AuTlRb₂H₆ (Fm3̄m); LDA (remark: doubtful: it includes the strain energy of another functional's geometry); ΔEf -0.2 eV atom⁻¹
Al₄B₃Sb₇ (Imm2); PET-OMat-S (machine-learned potential); ΔEf 0.2 eV atom⁻¹
ordered YGa₀.₅Al₀.₅ (P4/mmm); PBEsol; ΔEf -0.5 eV atom⁻¹
MnGeBr4 (C2/m); r2SCAN+rVV10; ΔEf -1.1 eV atom⁻¹
ordered Hg₀.₃₇₅Zn₀.₆₂₅S₀.₇₅Se₀.₂₅ (P3m1); PBEsol; ΔEf -0.5 eV atom⁻¹
MnCoY₂CSi₂ (Cm); LDA (remark: doubtful: it includes the strain energy of another functional's geometry); ΔEf -0.8 eV atom⁻¹
AlRuMg₂ (P6₃/mmc); PBEsol; ΔEf -0.2 eV atom⁻¹
Ag₃Nb (P4/nmm); MS-B86bl (remark: doubtful: it includes the strain energy of another functional's geometry); ΔEf 0.1 eV atom⁻¹
RbAsCl₄ (C2); LDA (remark: doubtful: it includes the strain energy of another functional's geometry); ΔEf -1.3 eV atom⁻¹
CoRuP2 (P21/m); PBEsol; ΔEf -0.7 eV atom⁻¹
Ba₂SOCl₂ (C2); rev-vdW-DF2; ΔEf -2.3 eV atom⁻¹
AlScSi₂ (P3̄m1); OFR2; ΔEf -0.3 eV atom⁻¹